Computed values

Mg2Zn3CdSSe5 (P3m1) by DFT-PBEsol (remark: doubtful: it includes the strain energy of another functional's geometry) -> formation energy -0.81 eV per atom
tetragonal Sc<sub>2</sub>BiO<sub>4</sub>Br (P4/mmm, No. 123) by optB88-vdW (remark: doubtful: it includes the strain energy of another functional's geometry) -> formation energy -2.67 eV per atom
monoclinic AlIn<sub>2</sub>GaN<sub>4</sub> (Cm, No. 8) by PET-OMAD-S (machine-learned potential) -> formation energy -0.47 eV per atom
Pt4Pd (C2/m) by PW91 (remark: doubtful: it includes the strain energy of another functional's geometry) -> formation energy 0.00 eV per atom